With r2SCAN ΔSCF, we obtain for Bi on Ge's site next to interstitial H in diamond-cubic Ge in Fd-3m (at the measured lattice, charge 0, atom: Bi with 4 Ge at 2.69 to 3.02 Å, part of the defect) (remark: such values missed their lab check, which had only other elements; one k-point can split like atoms by about 0.3 eV; the frozen core may make Bi's shifts too large) a Bi 4f core-level binding energy shift relative to substitutional Bi on the Ge site in charge state +1 of -0.67 eV, an initial-state component of the Bi 4f XPS chemical shift, referenced to bismuth substituting for germanium in the +1 charge state of -0.67 eV and a final-state contribution to the Bi 4f core-level shift relative to Bi on the Ge site in charge state +1 of 0.00 eV.